We ran rev-vdW-DF2 on the La-Sc-Ga compound LaScGa2 (space group Fm-3m) and found that its density of states within about 0.4 eV of the Fermi level is 0.578 states/eV per atom.
When the Pd-Cu-Sn compound PdCu2Sn2 (space group P-6m2) is calculated with r2SCAN+SOC, the formation energy is -0.1 eV per atom.
When tetragonal H4NBr is calculated with mBEEF (remark: doubtful: it includes the strain energy of another functional's geometry), the formation energy is -0.6 eV per atom. Experiment gives H4NBr (solid, Pm-3m) a formation enthalpy of -270.8 kJ/mol, or -0.4678 eV/atom (298 K).
When an ultrathin sheet of tungsten vanadium selenide (WV3Se8) is calculated with r2SCAN meta-GGA (remark: doubtful), the work function is 5.6 eV.